Computed values

formula & space group & case & functional & remark & EA [eV] \\
\hline
HgZnTe₂ (100) & Pna2₁ & 7.7 Å thick film & r²SCAN & - & 3.87 \\
CuB2C8N8 & C2/m & sheet, 2 layers & SOGGA & - & 7.99 \\
LuScS2Br2 & - & I substituting for Br (next to 2 Lu) in a sheet, 1 in 12 & HSE & doubtful & 4.04 \\
TiWO₅ (010) & Cm & 5.7 Å thick film & HISS & - & 4.95 \\